Computed values

- Ca<sub>4</sub>MgZn<sub>5</sub> [P4/mmm, no. 123]: DFT (r2SCAN) ε<sub>1</sub> at 633 nm -7.1, optical dielectric constant (imaginary part, 633 nm) 8.9
- ZrTi2Te [Cmcm]: DFT (r2SCAN) calculated E<sub>g</sub> 0.00 eV
- NaLi<sub>2</sub>BP<sub>2</sub>O<sub>8</sub> [P-1, no. 2]: DFT (r2SCAN) electric field gradient V<sub>zz</sub> at Na -1.00 ×10²¹ V/m², asymmetry parameter of the electric field gradient at Na 0.07, abs(C<sub>Q</sub>) for Na 2.51 MHz, highest-frequency Na NQR line 1.26 MHz, electric field gradient V<sub>zz</sub> at B 0.31 ×10²¹ V/m², asymmetry parameter of the electric field gradient at B 0.65
- Mn<sub>3</sub>NiIr<sub>4</sub> [Pmmm, no. 47]: DFT (r2SCAN) g(E<sub>F</sub>) 0.58 per eV per atom
- TaPdB [Cmcm, no. 63]: DFT (r2SCAN) mean atomic volume 12.4 Å^3/atom
- ZrSnSeS3 [Pmn21]: r2SCAN+rVV10 elastic stiffness constant C<sub>44</sub> 6.8 GPa, elastic stiffness constant C<sub>55</sub> 8.7 GPa, elastic stiffness constant C<sub>66</sub> 35.8 GPa
- SnGeSe<sub>2</sub> [Pmn2<sub>1</sub>, no. 31]: r2SCAN+rVV10 hole DOS mass m<sub>dh</sub> 0.65 m_e, 300 K effective density of valence-band states N<sub>V</sub> 1.3e+19 per cm³, E(VB) − E(VB−1) 0.34 eV
- Na<sub>3</sub>Y<sub>2</sub>(BO<sub>3</sub>)<sub>3</sub> [Amm2, no. 38]: DFT (r2SCAN) electron effective mass m<sub>n</sub>* (density of states) 0.56 m_e, conduction-band effective DOS at 300 K 1.1e+19 per cm³, energy separation to the next conduction band 1.52 eV, hole eff. mass 2.7 m_e, hole DOS mass m<sub>dh</sub> 3.0 m_e, 300 K effective density of valence-band states N<sub>V</sub> 1.3e+20 per cm³